BaO2Y [P63/mmc]
functional: r2SCAN+rVV10
density: 6.26 g/cm³
energy above competing phases: 144 meV/atom
cohesive energy: 6.12 eV/atom
states at Fermi level: 0.21 per eV per atom